Computed values

Task: estimate the LDA on PBEsol geometries result for Rh randomly substituted for W in cubic wolfram (W) (Im-3m, #229) (3.0 for every 100 atomic sites of the perfect crystal).
Answer: density of states at the Fermi level 0.59 states/(eV atom)

Q: What does PBEsol give for Ru54Si36N10 in the amorphous state (melt-and-quench method) (remark: a learned potential made the glass)?
A: The density of states at the Fermi level is 0.61 states/(eV atom).

Q: What does PBEsol give for Cu randomly substituted for Ta in cubic tantalum metal (Ta) (Im-3m, #229) (6.0 for every 100 atomic sites of the perfect crystal)?
A: The density of states at the Fermi level is 1.1 states/(eV atom).

Q: What does LDA on PBEsol geometries give for Ru35Ti65 in the amorphous state (melt-and-quench method) (remark: one sample is partly crystalline; a learned potential made the glass)?
A: The density of states at the Fermi level is 1.1 states/(eV atom).

Q: What does PBEsol give for Ni randomly substituted for Cu in cubic copper (Cu) (Fm-3m, #225) (25.0 for every 100 atomic sites of the perfect crystal)?
A: The density of states at the Fermi level is 0.49 states/(eV atom).

Q: What does LDA on PBEsol geometries give for Zr randomly substituted for Al in tetragonal copper dialuminide (CuAl2) (I4/mcm, #140) (defect-to-lattice-site ratio 11.9:100, corresponding to 18% of the aluminum positions) (remark: many defects may have changed form on relaxing)?
A: The density of states at the Fermi level is 0.42 states/(eV atom).

Task: estimate the LDA on PBEsol geometries result for randomly placed As atoms on Al sites in Al (Fm-3m) (12.0 per 100 lattice sites).
Answer: density of states at the Fermi level 0.41 states/(eV atom)

Task: estimate the RPBE on rescaled r²SCAN geometries result for a free-standing 0.45 nm diameter [100] nanowire of ZrN (Fm-3m) (6 atoms per repeat, as Zr3N3) (remark: run without spin, though it may be magnetic).
Answer: density of states at the Fermi level 0.978 states/(eV atom)

Q: What does PBEsol give for Hf randomly substituted for Sc in cubic scandium trialuminide (Al3Sc) (Pm-3m, #221) (defect-to-lattice-site ratio 2.9:100, corresponding to 12% of the scandium positions)?
A: The density of states at the Fermi level is 0.33 states/(eV atom).

Task: estimate the PBEsol result for W randomly substituted for Mo in cubic molybdenum (Mo) (Im-3m, #229) (6.0 for every 100 atomic sites of the perfect crystal).
Answer: density of states at the Fermi level 0.55 states/(eV atom)

Task: estimate the LDA on PBEsol geometries result for randomly placed F atoms on Rh sites in Rh (Fm-3m) (5.8 per 100 lattice sites) (remark: many defects may have changed form on relaxing).
Answer: density of states at the Fermi level 1.3 states/(eV atom)

Task: estimate the PBEsol result for W48B12N40 in the amorphous state (melt-and-quench method) (remark: some light atoms bonded to each other; not fully relaxed; a learned potential made the glass).
Answer: density of states at the Fermi level 0.37 states/(eV atom)